Simulation summary

formula; symmetry; method; surface energy σ [J m⁻²]
CoPN2(1 1 2); Fdd2, No. 43; r2SCAN; 0.95